Simulation summary

cyclo[C(C(C)(CH2))CHCHCCHCH]* on Ru(10-11) was studied in rev-vdW-DF2, where its shortest C-Ru distance (adsorbate C, surface Ru) equals 2.10 Å and its d_max(C-C) within the adsorbate equals 1.51 Å.
Within rev-vdW-DF2, CH3CO on the Ru/Si-terminated CsCl-type RuSi(110) surface is found to have a shortest C-Ru distance (adsorbate C, surface Ru) of 2.05 Å, a shortest O-Ru distance (adsorbate O, surface Ru) of 2.23 Å, a r(C–H) within the adsorbate of 1.10 Å, an intra-adsorbate C–C bond length of 1.50 Å and a r(C–O) within the adsorbate of 1.26 Å.